DFT results

formula  system  functional  remark  result
a-Ga₂O₃  O atom (bonded to 3 Ga; 1.74 Å from the defect) at an O vacancy holding two H (charge +2; as one H on metal and a hydroxyl; the missing O was bonded to 3 Ga; nearest metals Ga at 1.8 Å, Ga at 1.9 Å, Ga at 2.4 Å, Ga at 3.1 Å and Ga at 3.5 Å)  DFT-r2SCAN  such values missed their lab check; a learned potential made the glass  C_Q(¹⁷O) 5.36 MHz; asymmetry parameter of the nuclear quadrupole interaction 0.46
underdense amorphous InGaZnO₄ of density 5.53 g/cm³  O atom (bonded to 1 In, 1 Ga and 1 Zn at 1.83 to 2.23 Å), pristine structure from quench run 3  HSE06 on r2SCAN geometries  such values missed their lab check; a learned potential made the glass  C_Q(¹⁷O) -3.51 MHz
amorphous In2O3  O atom (bonded to 3 In; 2.96 Å from the defect) at interstitial H (charge +1; as a hydroxyl; nearest metals In at 2.9 Å, In at 2.9 Å, In at 2.9 Å, In at 3.1 Å and In at 3.1 Å)  LAK on r2SCAN geometries  such values missed their lab check; a learned potential made the glass  C_Q(¹⁷O) 5.45 MHz
amorphous Ga-Zn oxide (Ga:Zn = 2:1)  O atom (bonded to 3 Ga at 1.85 to 1.97 Å), defect-free, quenched sample 2  LAK on r2SCAN geometries  such values missed their lab check; a learned potential made the glass  C_Q(¹⁷O) 4.78 MHz
In-Ga-Zn oxide (amorphous, 3:1:2 metal atomic ratio)  O atom (bonded to 2 In and 2 Zn; 3.98 Å from the defect) at interstitial H (charge -1; as H on metal; nearest metals Zn at 1.7 Å, In at 2.0 Å, Ga at 2.9 Å, Zn at 2.9 Å and Zn at 3.2 Å)  LAK on r2SCAN geometries  such values missed their lab check; a learned potential made the glass; usually not the lowest form at this charge  C_Q(¹⁷O) 1.79 MHz
In-Ga-Zn oxide (amorphous, 2:1:1 metal atomic ratio)  O atom (bonded to 1 In, 1 Ga and 1 Zn; to 1 In, 1 Ga and 2 Zn without the defect; 3.05 Å from the defect) at an O vacancy (charge +2; the missing O was bonded to 1 In, 2 Ga and 1 Zn; nearest metals Ga at 2.1 Å, Ga at 2.2 Å, In at 2.7 Å, Ga at 3.0 Å and Zn at 3.1 Å)  DFT-r2SCAN  such values missed their lab check; a learned potential made the glass; includes a lasting rearrangement of the glass  C_Q(¹⁷O) 2.15 MHz; asymmetry parameter of the nuclear quadrupole interaction 0.40
In-Ga-Zn oxide (amorphous, 4:1:1 metal atomic ratio)  O atom (bonded to 4 In; 2.94 Å from the defect) at an O vacancy holding one H (charge +1; as H on metal; the missing O was bonded to 2 In and 1 Ga; nearest metals In at 2.0 Å, In at 2.2 Å, Ga at 2.9 Å, In at 3.3 Å and In at 3.9 Å)  DFT-r2SCAN  such values missed their lab check; a learned potential made the glass; includes a lasting rearrangement of the glass  C_Q(¹⁷O) -2.02 MHz; asymmetry parameter of the nuclear quadrupole interaction 0.80
amorphous In-Ga-Zn oxide (In:Ga:Zn = 1:3:6)  O atom (bonded to 1 In and 2 Zn; 2.85 Å from the defect) at interstitial H (charge -1; as H on metal; nearest metals Zn at 1.7 Å, In at 1.8 Å, In at 2.7 Å, Zn at 3.3 Å and In at 3.4 Å)  LAK on r2SCAN geometries  such values missed their lab check; a learned potential made the glass; usually not the lowest form at this charge  C_Q(¹⁷O) 5.13 MHz
In-Ga-Zn oxide (amorphous, 1:1:2 metal atomic ratio)  O atom (bonded to 1 In, 1 Ga and 2 Zn; 3.29 Å from the defect) at interstitial H (charge +1; as a hydroxyl; nearest metals Zn at 2.2 Å, Zn at 2.5 Å, In at 2.6 Å, In at 2.8 Å and In at 2.8 Å)  HSE06 on r2SCAN geometries  such values missed their lab check; a learned potential made the glass  C_Q(¹⁷O) 3.48 MHz
In-Ga-Zn oxide (amorphous, 5:1:6 metal atomic ratio)  O atom (bonded to 2 In and 1 Zn; 2.51 Å from the defect) at an O vacancy (charge +2; the missing O was bonded to 3 In; nearest metals In at 2.3 Å, In at 2.5 Å, In at 3.0 Å, In at 3.2 Å and In at 3.3 Å)  DFT-r2SCAN  such values missed their lab check; a learned potential made the glass; includes a lasting rearrangement of the glass  C_Q(¹⁷O) 5.57 MHz; asymmetry parameter of the nuclear quadrupole interaction 0.82
In-Ga-Zn oxide (amorphous, 1:1:4 metal atomic ratio)  O atom (bonded to 4 Zn; 3.18 Å from the defect) at an O vacancy holding one H (charge +1; as H on metal; the missing O was bonded to 4 Zn; nearest metals Zn at 2.0 Å, Zn at 2.0 Å, Zn at 2.0 Å, Zn at 3.0 Å and Zn at 3.4 Å)  DFT-r2SCAN  such values missed their lab check; a learned potential made the glass  C_Q(¹⁷O) -1.83 MHz; asymmetry parameter of the nuclear quadrupole interaction 0.51
In-Ga-Zn oxide (amorphous, 4:2:3 metal atomic ratio)  O atom (bonded to 1 Ga and 2 Zn at 1.82 to 1.96 Å), pristine structure from quench run 4  r2SCAN with semicore states  such values missed their lab check; a learned potential made the glass  C_Q(¹⁷O) 5.79 MHz